Calculated properties

We ran HSE06 + spin-orbit coupling on conduction electrons in wurtzite GeSi (space group P63mc) and found that its S (900 K, doping 1e+18 cm⁻³) is -637 uV/K, its S (900 K, doping 1e+19 cm⁻³) is -534 uV/K, its S (900 K, doping 1e+20 cm⁻³) is -338 uV/K and its S (900 K, doping 1e+21 cm⁻³) is -149 uV/K.
When conduction electrons in Cu2YLaO2Se2 (space group P4mm) is calculated with HSE06 + spin-orbit coupling, the S (300 K, doping 1e+18 cm⁻³) is -344 uV/K, the S (300 K, doping 1e+19 cm⁻³) is -161 uV/K and the S (300 K, doping 1e+20 cm⁻³) is -54 uV/K.